First-principles data

formula & system & theory & Rh-H Mayer bond index for the longer of the additional bonds between the reactant fragments & Hirshfeld fragment charge (first reactant) [e] \\
\hline
reactant complex (RC) for the ligand-exchange reaction RhCl(PF3)2 + Zn(C2H5)2 → Rh(C2H5)(PF3)2 + Zn(C2H5)Cl in the gas phase & spin multiplicity 1 & ωB97X-D3(BJ) & 0.16 & 0.04 \\